First-principles data

According to r2SCAN+rVV10, monoclinic Ba<sub>3</sub>Ni<sub>4</sub>Sb<sub>6</sub> (C2/m) has a volume of 26.0 A^3/atom.
According to r2SCAN+U, rhombohedral La<sub>2</sub>MgCoO<sub>6</sub> (R-3) has a net magnetization of 0.00 μ_B/atom.
At the r²SCAN level, tetragonal Na<sub>2</sub>MnSnSe<sub>4</sub> (I-4) shows a largest atomic magnetic moment of 4.27 μB, a J<sub>s</sub> of 0.00 T and an E(lowest non-FM order) − E(FM) of -8 meV per magnetic atom.
At the r²SCAN level, tetragonal LiCa<sub>2</sub>GdS<sub>4</sub> (I4/mmm) shows a ρ<sub>calc</sub> of 3.48 g/cm³, a formation energy with respect to competing phases of 8 meV/atom and an E<sub>coh</sub> of 4.96 eV atom⁻¹.
As measured, SnF2 (monoclinic, C2/c) has a shear modulus of 12.06 GPa (single crystal, 293 K, Hill average of single-crystal constants, ultrasonic pulse). At the r2SCAN+rVV10 level, orthorhombic SnF<sub>2</sub> shows an elastic shear modulus of 12 GPa and a Young's modulus of 30 GPa.
At the r²SCAN level, orthorhombic MgMn<sub>6</sub>Ge<sub>6</sub> (Cmmm) shows a volume of 15.1 A^3/atom.
At the r2SCAN+rVV10 level, orthorhombic PrLuSe<sub>3</sub> (Cmcm) (remark: 4f moments left out) shows a net magnetization of 0.00 μ_B/atom.
According to r2SCAN+U+rVV10, triclinic KVWCl<sub>6</sub> (P1) has a largest atomic magnetic moment of 2.41 μB, a J<sub>s</sub> of 0.00 T and an E(lowest non-FM order) − E(FM) of -153 meV per magnetic atom.
At the r²SCAN level, orthorhombic K<sub>2</sub>PtP<sub>2</sub> (Cmcm) shows a ρ<sub>calc</sub> of 4.21 g/cm³, a formation energy with respect to competing phases of 20 meV/atom and an E<sub>coh</sub> of 3.49 eV atom⁻¹.
According to r2SCAN+U+rVV10, montroseite VO(OH) has a net magnetization of 0.50 μ_B/atom.
At the r²SCAN level, monoclinic Nb<sub>6</sub>Co<sub>4</sub>Al<sub>3</sub> (C2/m) shows a ρ<sub>calc</sub> of 7.57 g/cm³, a formation energy with respect to competing phases of 70 meV/atom, an E<sub>coh</sub> of 5.54 eV atom⁻¹ and a N(E<sub>F</sub>) of 0.70 per eV per atom.
According to r²SCAN, cubic La<sub>3</sub>AlI<sub>3</sub> (Pm-3m) has a volume of 38.1 A^3/atom.